Simulation summary

Formula; System; Method; Remark; Result
decomposition of adsorbed Al(CH3)3Cl to adsorbed Al(CH3)2Cl and adsorbed CH3 on the W(110) surface; -; harmonic transition-state theory on rev-vdW-DF2; "this method missed its lab check on barriers; a bond is so stretched that an adsorbate may be little more than its pieces; the barrier may be far too high, as the path may not begin at the reactant's lowest pose; the path may not begin at the reactant's pose"; "log10 of the forward rate constant in s⁻¹ at 200 °C -2.5; log10 of the forward rate constant in s⁻¹ at 300 °C 0.4; log10 of the forward rate constant in s⁻¹ at 400 °C 2.5"
splitting of surface-bound MoOBr3 into surface-bound MoOBr2 and one bromine adatom on the (001) face of beta-Mo2N terminated by molybdenum and nitrogen; -; harmonic transition-state theory on RPBE//rev-vdW-DF2; -; "log10 of the forward rate constant in s⁻¹ at 200 °C 10.3; log10 of the forward rate constant in s⁻¹ at 300 °C 10.8; log10 of the forward rate constant in s⁻¹ at 400 °C 11.1; log10(k_rev/s⁻¹) at 300 °C, per site at unit coverages 11.0"
cleavage of one H atom from adsorbed CH3NH to form CH2NH* and H* on the Sc/Si termination of ScSi(010) (axes chosen so that c < a < b); -; harmonic transition-state theory on rev-vdW-DF2; this method missed its lab check on barriers; "log10 of the forward rate constant in s⁻¹ at 200 °C 1.1; log10 of the forward rate constant in s⁻¹ at 300 °C 3.1; log10 of the forward rate constant in s⁻¹ at 400 °C 4.6; log10(k_rev/s⁻¹) at 300 °C, per site at unit coverages 6.9"
the reaction cyclo[CH2CH2CH2CH2CH2CH2CHCH]* → cyclo[CH2CH2CH2CHCH2CH2CHCH]* + H* on Ir(111); -; harmonic transition-state theory on rev-vdW-DF2; this method missed its lab check on barriers; "log10 of the forward rate constant in s⁻¹ at 200 °C 4.8; log10 of the forward rate constant in s⁻¹ at 300 °C 6.1; log10 of the forward rate constant in s⁻¹ at 400 °C 7.0; log10(k_rev/s⁻¹) at 300 °C, per site at unit coverages 5.0; reactive sticking coefficient at 300 °C (log10) 0.0"
bond scission in adsorbed AlH(N(CH3)2) yielding the adsorbates AlH and N(CH3)2 on the Mo(110) facet; -; harmonic transition-state theory on r2SCAN+rVV10//rev-vdW-DF2; "the same calculation in rev-vdW-DF2 missed its lab check on barriers; a bond is so stretched that an adsorbate may be little more than its pieces; the barrier may be far too high, as the path may not begin at the reactant's lowest pose"; "log10 of the forward rate constant in s⁻¹ at 200 °C 6.8; log10 of the forward rate constant in s⁻¹ at 300 °C 7.9; log10 of the forward rate constant in s⁻¹ at 400 °C 8.7"
HCHO* → HCO* + H* on the Ni/Si-terminated NiSi(010) surface (lattice parameters b < a < c); -; harmonic transition-state theory on optB88-vdW//rev-vdW-DF2; the same calculation in rev-vdW-DF2 missed its lab check on barriers; "log10 of the forward rate constant in s⁻¹ at 200 °C 3.9; log10 of the forward rate constant in s⁻¹ at 300 °C 5.5; log10 of the forward rate constant in s⁻¹ at 400 °C 6.6; log10(k_rev/s⁻¹) at 300 °C, per site at unit coverages 7.7; reactive sticking coefficient at 300 °C (log10) 0.0"
detachment of CH3C(CH)C(CH2)CH3 from the Ru adatom of Ru(CH3C(CH)C(CH2)CH3)* on Ru(0001), with CH3C(CH)C(CH2)CH3 remaining on the surface; -; harmonic transition-state theory on optB88-vdW//rev-vdW-DF2; the same calculation in rev-vdW-DF2 missed its lab check on barriers; "log10 of the forward rate constant in s⁻¹ at 200 °C 9.9; log10 of the forward rate constant in s⁻¹ at 300 °C 10.4; log10 of the forward rate constant in s⁻¹ at 400 °C 10.7; log10(k_rev/s⁻¹) at 300 °C, per site at unit coverages 8.1"
the reaction Al(CH3)F* → AlF* + CH3* on Al-terminated γ-TiAl(110); -; harmonic transition-state theory on r2SCAN+rVV10//rev-vdW-DF2; "the same calculation in rev-vdW-DF2 missed its lab check on barriers; only an estimate, as no saddle converged; the slab's lower magnetic state isn't used"; "log10 of the forward rate constant in s⁻¹ at 200 °C 6.1; log10 of the forward rate constant in s⁻¹ at 300 °C 7.2; log10 of the forward rate constant in s⁻¹ at 400 °C 8.0; log10(k_rev/s⁻¹) at 300 °C, per site at unit coverages 12.3"
splitting of chemisorbed N(CH3)2 into adsorbed CH3NCH2 and a hydrogen adatom on Si-terminated WSi2(112) with the tetragonal structure; -; harmonic transition-state theory on rev-vdW-DF2; this method missed its lab check on barriers; "log10 of the forward rate constant in s⁻¹ at 200 °C 1.3; log10 of the forward rate constant in s⁻¹ at 300 °C 3.2; log10 of the forward rate constant in s⁻¹ at 400 °C 4.6"
CHC(O)CH2O + O → CHC(O)CHO + OH reaction with all species adsorbed on Cu(111); -; harmonic transition-state theory on optB88-vdW//rev-vdW-DF2; the same calculation in rev-vdW-DF2 missed its lab check on barriers; "log10 of the forward rate constant in site⁻¹ s⁻¹ at 200 °C and unit coverages 1.9; log10 of the forward rate constant in site⁻¹ s⁻¹ at 300 °C and unit coverages 3.9; log10 of the forward rate constant in site⁻¹ s⁻¹ at 400 °C and unit coverages 5.3; log10(k_rev/s⁻¹) at 300 °C, per site at unit coverages -1.0"
the reaction AlH* → Al* + H* on Al-terminated Al3Ti(110); -; harmonic transition-state theory on rev-vdW-DF2; this method missed its lab check on barriers; "log10 of the forward rate constant in s⁻¹ at 200 °C 6.3; log10 of the forward rate constant in s⁻¹ at 300 °C 7.5; log10 of the forward rate constant in s⁻¹ at 400 °C 8.3; log10(k_rev/s⁻¹) at 300 °C, per site at unit coverages 8.3"
dissociation step H2(a) → 2 H(a) over Rh(111) with an acac surface density of 2.5 nm⁻²; 1.57 nm² cell, acac: acetylacetonate; harmonic transition-state theory on RPBE//rev-vdW-DF2; -; "log10 of the forward rate constant in s⁻¹ at 200 °C 13.0; log10 of the forward rate constant in s⁻¹ at 300 °C 13.1; log10 of the forward rate constant in s⁻¹ at 400 °C 13.1; log10(k_rev/s⁻¹) at 300 °C, per site at unit coverages 8.1; log10 of the reactive sticking coefficient at 300 °C, neglecting site blocking by the layer -1.7"
dissociation of adsorbed CHCHCHCHCHC into adsorbed CHCHCCHCHC and H on Ni(111); -; harmonic transition-state theory on optB88-vdW//rev-vdW-DF2; the same calculation in rev-vdW-DF2 missed its lab check on barriers; "log10 of the forward rate constant in s⁻¹ at 200 °C 7.5; log10 of the forward rate constant in s⁻¹ at 300 °C 8.6; log10 of the forward rate constant in s⁻¹ at 400 °C 9.3; log10(k_rev/s⁻¹) at 300 °C, per site at unit coverages 8.0"
the reaction SiF2CH3* → SiFCH3* + F* on Si-terminated C54-TiSi2(111); -; harmonic transition-state theory on optB88-vdW//rev-vdW-DF2; the same calculation in rev-vdW-DF2 missed its lab check on barriers; "log10 of the forward rate constant in s⁻¹ at 200 °C 8.7; log10 of the forward rate constant in s⁻¹ at 300 °C 9.4; log10 of the forward rate constant in s⁻¹ at 400 °C 9.8; log10(k_rev/s⁻¹) at 300 °C, per site at unit coverages 11.9"
the reaction CH3C(CH)NCHCHNC(CH)CH3* → CH3C(CH)NCHCHN* + CH3CCH* on Al/Ni-terminated NiAl(110); -; harmonic transition-state theory on rev-vdW-DF2; this method missed its lab check on barriers; "log10 of the forward rate constant in s⁻¹ at 200 °C -0.3; log10 of the forward rate constant in s⁻¹ at 300 °C 2.0; log10 of the forward rate constant in s⁻¹ at 400 °C 3.6; log10(k_rev/s⁻¹) at 300 °C, per site at unit coverages -2.2"
the reaction SiI3CH3* → SiI2CH3* + I* on Si-terminated NbSi2(10-12); -; harmonic transition-state theory on r2SCAN+rVV10//rev-vdW-DF2; "the same calculation in rev-vdW-DF2 missed its lab check on barriers; an adsorbed state has a lower form, perhaps behind a barrier"; "log10 of the forward rate constant in s⁻¹ at 200 °C 9.8; log10 of the forward rate constant in s⁻¹ at 300 °C 10.3; log10 of the forward rate constant in s⁻¹ at 400 °C 10.6"
the reaction Rh(CH3)Cl2* + H* → RhCl2* + CH4* on Al/Rh-terminated RhAl(110); -; harmonic transition-state theory on RPBE//rev-vdW-DF2; -; "log10 of the forward rate constant in site⁻¹ s⁻¹ at 200 °C and unit coverages 5.3; log10 of the forward rate constant in site⁻¹ s⁻¹ at 300 °C and unit coverages 6.7; log10 of the forward rate constant in site⁻¹ s⁻¹ at 400 °C and unit coverages 7.8; log10(k_rev/s⁻¹) at 300 °C, per site at unit coverages -1.3"
reaction 2 NH* → NH2* + N* on N/Ti-terminated TiN(100); -; harmonic transition-state theory on RPBE//rev-vdW-DF2; -; "log10 of the forward rate constant in site⁻¹ s⁻¹ at 200 °C and unit coverages -3.4; log10 of the forward rate constant in site⁻¹ s⁻¹ at 300 °C and unit coverages -0.7; log10 of the forward rate constant in site⁻¹ s⁻¹ at 400 °C and unit coverages 1.2; log10(k_rev/s⁻¹) at 300 °C, per site at unit coverages 5.6"
splitting of CH2CHCHN(CH2)CH2* into CH2NCH2* and CH2CHCH* on the NiSi2(111) surface with silicon as the outermost layer; -; harmonic transition-state theory on RPBE//rev-vdW-DF2; -; "log10 of the forward rate constant in s⁻¹ at 200 °C 0.6; log10 of the forward rate constant in s⁻¹ at 300 °C 2.9; log10 of the forward rate constant in s⁻¹ at 400 °C 4.5; log10(k_rev/s⁻¹) at 300 °C, per site at unit coverages 1.0"
surface reaction CH3N* → CH2N* + H* on the Si-terminated PtSi(011) surface (axes b < a < c); -; harmonic transition-state theory on RPBE//rev-vdW-DF2; the surface itself rearranges; "log10 of the forward rate constant in s⁻¹ at 200 °C 8.7; log10 of the forward rate constant in s⁻¹ at 300 °C 9.4; log10 of the forward rate constant in s⁻¹ at 400 °C 10.0"
dissociation of Ta(CH3CH(CH2)CH3)(CH3)3Cl* into Ta(CH3C(CH2)CH3)(CH3)3Cl* and H* on Al-terminated Al3Ta(110); -; harmonic transition-state theory on rev-vdW-DF2; "this method missed its lab check on barriers; further bonds break past the saddle"; "log10 of the forward rate constant in s⁻¹ at 200 °C 3.5; log10 of the forward rate constant in s⁻¹ at 300 °C 5.2; log10 of the forward rate constant in s⁻¹ at 400 °C 6.4; log10(k_rev/s⁻¹) at 300 °C, per site at unit coverages 10.1"
CH2C(CH)CCH* dissociation to CH2C(C)CCH* + H* over the Ru/Si-terminated CsCl-type RuSi(110) slab; -; harmonic transition-state theory on optB88-vdW//rev-vdW-DF2; "the same calculation in rev-vdW-DF2 missed its lab check on barriers; the surface itself rearranges"; "log10 of the forward rate constant in s⁻¹ at 200 °C 3.1; log10 of the forward rate constant in s⁻¹ at 300 °C 4.9; log10 of the forward rate constant in s⁻¹ at 400 °C 6.2; log10(k_rev/s⁻¹) at 300 °C, per site at unit coverages 9.6"
surface decomposition of CH3CH(CH3)N* to CH3C(CH3)N* + H* on the Al termination of θ-CuAl2(001); -; harmonic transition-state theory on RPBE//rev-vdW-DF2; -; "log10 of the forward rate constant in s⁻¹ at 200 °C 2.9; log10 of the forward rate constant in s⁻¹ at 300 °C 4.6; log10 of the forward rate constant in s⁻¹ at 400 °C 5.9; log10(k_rev/s⁻¹) at 300 °C, per site at unit coverages 11.7"
the reaction NO* → N* + O* on Al/Sc-terminated Al3Sc(111); -; harmonic transition-state theory on r2SCAN+rVV10//rev-vdW-DF2; the same calculation in rev-vdW-DF2 missed its lab check on barriers; "log10 of the forward rate constant in s⁻¹ at 200 °C 10.6; log10 of the forward rate constant in s⁻¹ at 300 °C 11.1; log10 of the forward rate constant in s⁻¹ at 400 °C 11.4; log10(k_rev/s⁻¹) at 300 °C, per site at unit coverages -21.6"
splitting of RuH2(PF3)3* into RuH2(PF3)2* and PF3* on the RuAl(100) surface with aluminum as the outermost layer; -; harmonic transition-state theory on RPBE//rev-vdW-DF2; -; "log10 of the forward rate constant in s⁻¹ at 200 °C 8.4; log10 of the forward rate constant in s⁻¹ at 300 °C 9.2; log10 of the forward rate constant in s⁻¹ at 400 °C 9.8"
the reaction cyclo[CH2CH2CH2CH2CH2]* → cyclo[CH2CH2CH2CH2CH]* + H* on Co(0001); -; harmonic transition-state theory on optB88-vdW//rev-vdW-DF2; the same calculation in rev-vdW-DF2 missed its lab check on barriers; "log10 of the forward rate constant in s⁻¹ at 200 °C 3.6; log10 of the forward rate constant in s⁻¹ at 300 °C 5.1; log10 of the forward rate constant in s⁻¹ at 400 °C 6.2; log10(k_rev/s⁻¹) at 300 °C, per site at unit coverages 7.5; reactive sticking coefficient at 300 °C (log10) -5.4"
Pt(CH3)2 + H → Pt(CH3) + CH4 reaction with all species adsorbed on Pt(111); -; harmonic transition-state theory on r2SCAN+rVV10//rev-vdW-DF2; the same calculation in rev-vdW-DF2 missed its lab check on barriers; "log10 of the forward rate constant in site⁻¹ s⁻¹ at 200 °C and unit coverages 2.7; log10 of the forward rate constant in site⁻¹ s⁻¹ at 300 °C and unit coverages 4.5; log10 of the forward rate constant in site⁻¹ s⁻¹ at 400 °C and unit coverages 5.7; log10(k_rev/s⁻¹) at 300 °C, per site at unit coverages 4.8"
the reaction MoO2Br* → MoO2* + Br* on Si-terminated Mo3Si(110); -; harmonic transition-state theory on r2SCAN+rVV10//rev-vdW-DF2; the same calculation in rev-vdW-DF2 missed its lab check on barriers; "log10 of the forward rate constant in s⁻¹ at 200 °C 3.9; log10 of the forward rate constant in s⁻¹ at 300 °C 5.5; log10 of the forward rate constant in s⁻¹ at 400 °C 6.7; log10(k_rev/s⁻¹) at 300 °C, per site at unit coverages 4.9"
the reaction SiHBr2* → SiHBr* + Br* on Si-terminated ZrSi2(021) (axes c < a < b); -; harmonic transition-state theory on r2SCAN+rVV10//rev-vdW-DF2; the same calculation in rev-vdW-DF2 missed its lab check on barriers; "log10 of the forward rate constant in s⁻¹ at 200 °C 7.6; log10 of the forward rate constant in s⁻¹ at 300 °C 8.5; log10 of the forward rate constant in s⁻¹ at 400 °C 9.1; log10(k_rev/s⁻¹) at 300 °C, per site at unit coverages 0.8"
reaction RhCp(CO)2* → Rh(cyclo[CCHCHCHCH])(CO)2* + H* on Si-terminated MnP-type RhSi(011) (axes b < a < c); -; harmonic transition-state theory on r2SCAN+rVV10//rev-vdW-DF2; the same calculation in rev-vdW-DF2 missed its lab check on barriers; "log10 of the forward rate constant in s⁻¹ at 200 °C -2.1; log10 of the forward rate constant in s⁻¹ at 300 °C 0.5; log10 of the forward rate constant in s⁻¹ at 400 °C 2.3; log10(k_rev/s⁻¹) at 300 °C, per site at unit coverages -4.3; reactive sticking coefficient at 300 °C (log10) 0.0"
splitting of SiFCH3* into CH3* and SiF* on the CoSi2(111) surface with silicon as the outermost layer; -; harmonic transition-state theory on optB88-vdW//rev-vdW-DF2; the same calculation in rev-vdW-DF2 missed its lab check on barriers; "log10 of the forward rate constant in s⁻¹ at 200 °C -2.2; log10 of the forward rate constant in s⁻¹ at 300 °C 0.3; log10 of the forward rate constant in s⁻¹ at 400 °C 2.1; log10(k_rev/s⁻¹) at 300 °C, per site at unit coverages 3.3"
Hf(NH2)Cl4* → Hf(NH)Cl4* + H* on Hf/N-terminated HfN(100); -; harmonic transition-state theory on r2SCAN+rVV10//rev-vdW-DF2; "the same calculation in rev-vdW-DF2 missed its lab check on barriers; the program warned about an electronic state"; "log10 of the forward rate constant in s⁻¹ at 200 °C -0.6; log10 of the forward rate constant in s⁻¹ at 300 °C 1.7; log10 of the forward rate constant in s⁻¹ at 400 °C 3.4; log10(k_rev/s⁻¹) at 300 °C, per site at unit coverages -3.8"